When ZrTiPd2Si2 in I-4 is calculated with LDA (remark: doubtful: it includes the strain energy of another functional's geometry), the total energy with respect to the P-4m2 configuration with 100% unlike-atom pairs is 469.7 meV/atom.
When Ti2FeIr2CuGa2 in I-4 is calculated with BLYP (remark: doubtful: it includes the strain energy of another functional's geometry), the total energy with respect to the P-4m2 configuration with 100% unlike-atom pairs is 35.20 meV/atom.
We ran vdW-DF2 on Mn2IrCo2CuAl2 in P-4m2 (P-4m2 order with 67% unlike pairs) (remark: doubtful: it includes the strain energy of another functional's geometry) and found that its total energy with respect to the P-4m2 configuration with 100% unlike-atom pairs is 0.876 meV/atom.